Simulation summary

DFT (r2SCAN) gives a (001)-oriented α-cristobalite germanium(IV) oxide surface (t$_{film}$ = 18.0 Å) an average nearest-neighbor distance of 1.728 Å, a slab thickness between the outermost nuclei of 17.04 Å and a shortest interatomic distance d$_{min}$ of 1.623 Å.
DFT (PBE) predicts that a (010)-oriented TiVSi$_{4}$ surface (space group P2$_{1}$/m, #11) (t$_{film}$ = 5.3 Å) has an average nearest-neighbor distance of 2.465 Å, a slab thickness between the outermost nuclei of 3.837 Å and a shortest interatomic distance d$_{min}$ of 2.374 Å.
DFT (PBE) predicts that the (010) surface of rhodium monosilicide (RhSi) (space group P2$_{1}$/c, #14) (t$_{film}$ = 4.6 Å) has an average nearest-neighbor distance of 2.377 Å, a slab thickness between the outermost nuclei of 2.820 Å and a shortest interatomic distance d$_{min}$ of 2.363 Å.
DFT (PBE) predicts that the (100) surface of monoclinic AlGaO3 (space group C2/m) (5.2 Å film) has an average nearest-neighbor distance of 1.853 Å, a slab thickness between the outermost nuclei of 3.879 Å and a shortest interatomic distance d$_{min}$ of 1.770 Å.
DFT (PBE) gives a (100)-oriented InAl$_{4}$Sb$_{5}$ surface (space group Imm2, #44) (t$_{film}$ = 4.5 Å) an average nearest-neighbor distance of 2.666 Å, a slab thickness between the outermost nuclei of 3.031 Å and a shortest interatomic distance d$_{min}$ of 2.643 Å.
DFT (PBE) gives the (10-10) surface of HfNb2Zr3C3N3 (space group P31m) (9.5 Å film) an average nearest-neighbor distance of 2.160 Å, a slab thickness between the outermost nuclei of 8.021 Å and a shortest interatomic distance d$_{min}$ of 2.021 Å.
DFT (PBEsol) predicts that the (110) surface of CrCo (space group P4/mmm) (8.6 Å film) (remark: doubtful) has an average nearest-neighbor distance of 2.380 Å, a slab thickness between the outermost nuclei of 6.760 Å and a shortest interatomic distance d$_{min}$ of 2.345 Å.
DFT (PBEsol) gives the (001) surface of Fe2Si (space group I4/mmm) (8.8 Å film) an average nearest-neighbor distance of 2.363 Å, a slab thickness between the outermost nuclei of 7.318 Å and a shortest interatomic distance d$_{min}$ of 2.347 Å.
DFT (PBE) predicts that a (110)-oriented WMoSi$_{4}$ surface (space group C2/m, #12) (t$_{film}$ = 6.0 Å) has an average nearest-neighbor distance of 2.537 Å, a slab thickness between the outermost nuclei of 4.656 Å and a shortest interatomic distance d$_{min}$ of 2.520 Å.
rev-vdW-DF2 predicts that a free-standing 2D crystal of W$_{2}$SeTe$_{3}$ (space group C2/m, #12) (thickness of 2 layers) has an average nearest-neighbor distance of 2.643 Å, a thickness between the outermost atoms of 10.62 Å and an average spacing between adjacent layers of 6.929 Å.
DFT (r2SCAN) predicts that a (001)-oriented cubic strontium disilicide surface (t$_{film}$ = 6.5 Å) has an average nearest-neighbor distance of 2.621 Å, a slab thickness between the outermost nuclei of 5.184 Å and a shortest interatomic distance d$_{min}$ of 2.334 Å.
DFT (PBEsol) predicts that a (11$\bar{2}$0)-oriented wurtzite aluminium arsenide surface (space group P6$_{3}$mc, #186) (t$_{film}$ = 12.0 Å) has an average nearest-neighbor distance of 2.436 Å, a slab thickness between the outermost nuclei of 10.45 Å and a shortest interatomic distance d$_{min}$ of 2.405 Å.
DFT (PBEsol) gives the (110) surface of niobium monoarsenide (NbAs) (space group I4$_{1}$md, #109) (t$_{film}$ = 7.3 Å) an average nearest-neighbor distance of 2.531 Å, a slab thickness between the outermost nuclei of 6.334 Å and a shortest interatomic distance d$_{min}$ of 2.458 Å.
DFT (PBEsol) predicts that the (11-20) surface of Ge5Si2C (space group P3m1) (5.7 Å film) has an average nearest-neighbor distance of 2.238 Å, a slab thickness between the outermost nuclei of 4.724 Å and a shortest interatomic distance d$_{min}$ of 1.600 Å.
DFT (PBE) gives a (110)-oriented MoGeSi surface (space group I4mm, #107) (t$_{film}$ = 11.6 Å) an average nearest-neighbor distance of 2.581 Å, a slab thickness between the outermost nuclei of 9.499 Å and a shortest interatomic distance d$_{min}$ of 2.512 Å.
DFT (PBE) predicts that the (10$\bar{1}$0) surface of tantalum(III) nitride (TaN) (space group P$\bar{6}$2m, #189) (t$_{film}$ = 10.6 Å) has an average nearest-neighbor distance of 2.029 Å, a slab thickness between the outermost nuclei of 9.034 Å and a shortest interatomic distance d$_{min}$ of 1.926 Å.